Relaxed structures from a DFT study of S on Ge's site in Ge (Fd-3m); at the measured lattice

They can include metastable forms, forms that only their symmetry keeps from distorting, and reference structures, such as a clean host or a free molecule. Many lattices were held, and may come from another functional. Learned potentials proposed many of the starting structures, and made any amorphous part.

A supercell with the defect (63 Ge and 1 S atoms, charge +1, net moment 1 μB), relaxed in r2SCAN:
64
Lattice="-11.3141 0.0001 0 -0.0001 11.3155 0 0 0 -11.3156" pbc="T T T"
Ge -4.974 0.713 -10.606
Ge -7.775 3.539 -10.608
Ge -2.127 3.547 -10.603
Ge -10.601 6.341 -10.606
Ge -4.939 6.376 -10.601
Ge -7.768 9.188 -10.603
Ge -2.132 9.183 -10.597
Ge -10.574 0.74 -10.527
Ge -6.373 2.13 -9.188
Ge -0.734 2.135 -9.175
Ge -9.185 4.942 -9.188
Ge -3.538 4.957 -9.191
Ge -6.358 7.777 -9.191
Ge -0.665 7.786 -9.201
Ge -9.179 10.581 -9.175
Ge -3.529 10.651 -9.201
Ge -7.786 0.716 -7.775
Ge -2.126 0.714 -7.756
Ge -10.598 3.528 -7.775
Ge -4.954 3.538 -7.776
Ge -7.776 6.361 -7.776
Ge -2.128 6.376 -7.79
Ge -10.6 9.189 -7.756
Ge -4.939 9.187 -7.79
Ge -9.193 2.122 -6.359
Ge -3.542 2.131 -6.356
Ge -6.367 4.948 -6.364
Ge -0.692 4.966 -6.38
Ge -9.184 7.773 -6.356
Ge -3.538 7.777 -6.37
Ge -6.349 10.624 -6.38
Ge -0.708 10.607 -6.361
Ge -10.611 0.703 -4.953
Ge -2.123 3.54 -4.955
Ge -4.954 6.361 -4.954
Ge -7.774 9.193 -4.955
Ge -2.127 9.188 -4.961
Ge -4.955 0.716 -4.943
Ge -7.781 3.534 -4.949
Ge -10.598 6.36 -4.943
Ge -6.37 2.122 -3.536
Ge -0.694 2.12 -3.536
Ge -9.192 4.945 -3.536
Ge -3.543 4.943 -3.544
Ge -6.372 7.772 -3.544
Ge -0.734 7.761 -3.55
Ge -9.194 10.621 -3.536
Ge -3.554 10.582 -3.55
Ge -2.204 0.741 -2.155
Ge -10.573 9.111 -2.155
Ge -7.778 0.703 -2.119
Ge -10.611 3.537 -2.119
Ge -4.955 3.529 -2.13
Ge -2.126 6.341 -2.128
Ge -7.786 6.36 -2.13
Ge -4.974 9.19 -2.129
Ge -9.194 2.12 -0.721
Ge -3.554 2.136 -0.68
Ge -0.708 4.945 -0.707
Ge -6.349 4.966 -0.722
Ge -9.179 7.761 -0.68
Ge -3.528 7.787 -0.749
Ge -6.369 10.607 -0.707
S -0.707 10.608 -0.707

A supercell with the defect (63 Ge and 1 S atoms, charge +1, net moment 1 μB), relaxed in HSE06:
64
Lattice="-11.3141 0.0001 0 -0.0001 11.3155 0 0 0 -11.3156" pbc="T T T"
Ge -4.972 0.711 -10.606
Ge -7.78 3.535 -10.604
Ge -2.125 3.545 -10.605
Ge -10.603 6.343 -10.606
Ge -4.941 6.373 -10.601
Ge -7.77 9.19 -10.605
Ge -2.13 9.185 -10.599
Ge -10.576 0.738 -10.531
Ge -6.37 2.127 -9.189
Ge -0.734 2.133 -9.178
Ge -9.187 4.945 -9.189
Ge -3.537 4.955 -9.193
Ge -6.36 7.778 -9.192
Ge -0.667 7.785 -9.2
Ge -9.181 10.582 -9.178
Ge -3.53 10.649 -9.2
Ge -7.785 0.713 -7.776
Ge -2.124 0.712 -7.759
Ge -10.602 3.53 -7.776
Ge -4.953 3.537 -7.777
Ge -7.778 6.362 -7.777
Ge -2.129 6.373 -7.788
Ge -10.603 9.191 -7.759
Ge -4.942 9.187 -7.788
Ge -9.191 2.124 -6.364
Ge -3.541 2.127 -6.359
Ge -6.364 4.951 -6.366
Ge -0.697 4.961 -6.376
Ge -9.187 7.774 -6.359
Ge -3.537 7.778 -6.369
Ge -6.354 10.619 -6.376
Ge -0.706 10.609 -6.362
Ge -10.609 0.706 -4.954
Ge -7.779 3.536 -4.951
Ge -2.126 3.535 -4.95
Ge -4.953 6.362 -4.952
Ge -7.779 9.189 -4.95
Ge -2.125 9.19 -4.96
Ge -4.954 0.713 -4.944
Ge -10.602 6.361 -4.944
Ge -6.366 2.124 -3.538
Ge -0.692 2.12 -3.535
Ge -9.191 4.949 -3.538
Ge -3.541 4.945 -3.541
Ge -6.37 7.774 -3.541
Ge -0.733 7.764 -3.547
Ge -9.194 10.623 -3.536
Ge -3.551 10.582 -3.547
Ge -2.199 0.739 -2.153
Ge -10.575 9.116 -2.153
Ge -7.776 0.706 -2.121
Ge -10.608 3.539 -2.121
Ge -4.954 3.53 -2.127
Ge -2.124 6.344 -2.126
Ge -7.785 6.361 -2.127
Ge -4.971 9.191 -2.126
Ge -9.194 2.12 -0.723
Ge -3.552 2.133 -0.681
Ge -0.706 4.946 -0.709
Ge -6.354 4.961 -0.717
Ge -9.181 7.763 -0.681
Ge -3.529 7.786 -0.747
Ge -6.368 10.609 -0.709
S -0.709 10.607 -0.706

A supercell with the defect (63 Ge and 1 S atoms, charge +1, net moment 1 μB), relaxed in PBEsol:
64
Lattice="-11.3141 0.0001 0 -0.0001 11.3155 0 0 0 -11.3156" pbc="T T T"
Ge -4.972 0.71 -10.606
Ge -7.782 3.533 -10.602
Ge -2.126 3.548 -10.604
Ge -10.604 6.342 -10.606
Ge -4.945 6.37 -10.599
Ge -7.767 9.19 -10.604
Ge -2.139 9.177 -10.59
Ge -10.582 0.733 -10.545
Ge -6.369 2.127 -9.19
Ge -0.736 2.131 -9.183
Ge -9.188 4.946 -9.19
Ge -3.538 4.955 -9.192
Ge -6.36 7.777 -9.192
Ge -0.666 7.782 -9.197
Ge -9.183 10.58 -9.183
Ge -3.533 10.649 -9.197
Ge -7.788 0.713 -7.779
Ge -2.125 0.711 -7.758
Ge -10.601 3.527 -7.779
Ge -4.954 3.536 -7.777
Ge -7.779 6.361 -7.777
Ge -2.132 6.369 -7.784
Ge -10.603 9.19 -7.757
Ge -4.946 9.184 -7.784
Ge -9.188 2.126 -6.366
Ge -3.541 2.128 -6.36
Ge -6.363 4.952 -6.367
Ge -0.694 4.96 -6.375
Ge -9.187 7.775 -6.359
Ge -3.538 7.778 -6.369
Ge -6.355 10.621 -6.375
Ge -0.705 10.61 -6.363
Ge -10.606 0.708 -4.959
Ge -7.778 3.537 -4.951
Ge -4.954 6.361 -4.951
Ge -2.125 9.19 -4.963
Ge -4.952 0.713 -4.942
Ge -2.129 3.534 -4.948
Ge -10.601 6.363 -4.942
Ge -7.781 9.186 -4.948
Ge -6.363 2.126 -3.541
Ge -0.686 2.123 -3.538
Ge -3.541 4.946 -3.541
Ge -9.188 4.952 -3.541
Ge -6.369 7.774 -3.541
Ge -0.735 7.768 -3.546
Ge -9.192 10.63 -3.538
Ge -3.547 10.581 -3.546
Ge -7.772 0.708 -2.124
Ge -2.187 0.735 -2.149
Ge -10.606 3.543 -2.123
Ge -4.952 3.527 -2.128
Ge -2.124 6.343 -2.125
Ge -7.788 6.363 -2.128
Ge -10.58 9.128 -2.149
Ge -4.971 9.191 -2.125
Ge -9.192 2.122 -0.729
Ge -3.547 2.132 -0.679
Ge -0.705 4.947 -0.71
Ge -6.355 4.96 -0.72
Ge -9.183 7.768 -0.679
Ge -3.532 7.783 -0.747
Ge -6.368 10.61 -0.71
S -0.713 10.603 -0.703

A supercell with the defect (63 Ge and 1 S atoms, charge +1, net moment 1 μB), relaxed in RPBE:
64
Lattice="-11.3141 0.0001 0 -0.0001 11.3155 0 0 0 -11.3156" pbc="T T T"
Ge -4.973 0.711 -10.606
Ge -7.781 3.534 -10.605
Ge -2.125 3.549 -10.605
Ge -10.603 6.342 -10.606
Ge -4.943 6.372 -10.601
Ge -7.766 9.191 -10.605
Ge -2.134 9.182 -10.595
Ge -10.582 0.732 -10.54
Ge -6.37 2.127 -9.189
Ge -0.736 2.132 -9.182
Ge -9.187 4.944 -9.189
Ge -3.537 4.955 -9.192
Ge -6.359 7.778 -9.192
Ge -0.666 7.784 -9.198
Ge -9.182 10.579 -9.182
Ge -3.532 10.649 -9.198
Ge -7.788 0.713 -7.778
Ge -2.125 0.712 -7.757
Ge -10.602 3.527 -7.778
Ge -4.953 3.537 -7.777
Ge -7.778 6.362 -7.777
Ge -2.129 6.372 -7.787
Ge -10.603 9.19 -7.757
Ge -4.943 9.186 -7.787
Ge -9.189 2.125 -6.364
Ge -3.541 2.128 -6.358
Ge -6.363 4.952 -6.366
Ge -0.695 4.961 -6.375
Ge -9.187 7.774 -6.358
Ge -3.537 7.778 -6.369
Ge -6.354 10.62 -6.375
Ge -0.705 10.611 -6.363
Ge -10.607 0.707 -4.956
Ge -7.778 3.537 -4.952
Ge -4.953 6.362 -4.952
Ge -2.124 9.191 -4.964
Ge -4.952 0.713 -4.942
Ge -2.126 3.535 -4.949
Ge -10.602 6.363 -4.942
Ge -7.78 9.189 -4.949
Ge -6.365 2.125 -3.539
Ge -0.69 2.12 -3.535
Ge -3.541 4.945 -3.541
Ge -9.189 4.95 -3.539
Ge -6.37 7.774 -3.541
Ge -0.736 7.767 -3.547
Ge -9.194 10.626 -3.535
Ge -3.548 10.58 -3.547
Ge -7.774 0.707 -2.123
Ge -2.191 0.733 -2.148
Ge -10.607 3.541 -2.123
Ge -4.952 3.527 -2.127
Ge -2.124 6.343 -2.126
Ge -7.788 6.363 -2.127
Ge -10.581 9.124 -2.148
Ge -4.972 9.191 -2.126
Ge -9.194 2.12 -0.725
Ge -3.548 2.133 -0.678
Ge -0.705 4.947 -0.71
Ge -6.354 4.961 -0.719
Ge -9.182 7.767 -0.678
Ge -3.53 7.785 -0.747
Ge -6.368 10.61 -0.71
S -0.71 10.605 -0.705
